First-principles data

When AlPdCaSi2 [I-4m2, #119] is calculated with optB88-vdW, the lowest optical phonon at the zone centre (negative if imaginary) is 68.79 cm⁻¹.